Simulation summary

rev-vdW-DF2 predicts that CHCHCHCHCH adsorbed on the Ir (100) facet (remark: some starts fell apart, so it may be short-lived) has a net Bader charge on the adsorbate of -0.47 e, a work function change on adsorption (one adsorbate per 1.19 nm²) of -0.78 eV and a highest harmonic wavenumber of the adsorbate of 3008 cm-1.